First-principles data

When the neutral point defect Va_Sc (next to 3 Se and 3 Te) in triclinic ScSbSe2Te (P1, No. 1) (40-atom cell) is calculated with HSE06+D3(BJ), the calculated HOMO-LUMO gap is 0.000 eV.
When In4BiSb3O8 (R-3m) is calculated with HSEsol (remark: doubtful: it includes the strain energy of another functional's geometry), the mixing energy relative to InBiO2 and InSbO2 in the R-3m structure is -2.594 meV/atom.
We ran MS1 on a neutral N vacancy (next to 3 Mo, 2 Ta and 1 W) in TaWMo2N4 (C2) (24-atom cell) and found that its density of states N(E) averaged over approximately E_F ± 0.4 eV is 0.398 states/eV per atom.
We ran r²SCAN+SOC on the (0001) surface of MgGa2 (P63/mmc) (10.2 Å film) and found that its density of states N(E) averaged over approximately E_F ± 0.2 eV is 0.320 states/eV per atom.
We ran r²SCAN+rVV10 on the neutral point defect Ni_Pd (next to 4 Fe, 3 Ni, 3 Pd and 2 Pt) in monoclinic Fe3PtPd3Ni5 (Pm, No. 6) (24-atom cell) and found that its density of states N(E) averaged over approximately E_F ± 0.4 eV is 0.634 states/eV per atom, its spin polarisation of the electronic states near the Fermi level is -55.54 %, its net μ_spin per cell is 30.85 μ_B and its highest spin magnetic moment among all atomic sites is 3.423 μ_B.
When rhombohedral Cu3VSTe3 (R3m, No. 160) is calculated with HSE (remark: doubtful), the average electron effective mass is 1.06 m_e.
When a freestanding sheet of monoclinic ordered Hf0.75Zr0.25Se1.5Te0.5 (Cm, No. 8) (2 layers) is calculated with rVV10, the work function is 5.10 eV.
When Al substituting for Mg (site 1 of 3) in CaMg5As4 (P-3m1) (1 in 35) is calculated with HSE06+SOC, the calculated widest band gap in the vicinity of the Fermi level is 0.457 eV, the calculated HOMO-LUMO gap is 0.414 eV, the net μ_spin per cell is 0.999 μ_B, the highest spin magnetic moment among all atomic sites is 0.220 μ_B and the maximum absolute site-resolved orbital moment m_orb is 0.000 μ_B.